Calculated properties

Calculations on the point defect Ir$_{\mathrm{Ge}}$ in diamond-cubic germanium (net spin 1 μB at charge 0 and 0 μB at charge -1) with HSE06 (remark: the spin is unsure; such energies were too low in their lab check) yield a vertical emission energy if radiative (electron capture at charge 0) of 0.12 eV, a vertical photoionization energy (electron release from charge -1) of 0.48 eV, a vertical emission energy if radiative (hole capture at charge -1) of 0.31 eV and a vertical photoionization energy (hole release from charge 0) of 0.67 eV. With HSE06, we obtain for the point defect Ni$_{\mathrm{In}}$ in cubic indium oxide (on the In site with 6 O neighbours at a mean 2.18 Å, net spin 0 μB at charge +1 and 1 μB at charge 0) (remark: a lower electronic state was found; such energies were too low in their lab check) a vertical emission energy if radiative (electron capture at charge +1) of 0.48 eV and a vertical photoionization energy (electron release from charge 0) of 2.60 eV.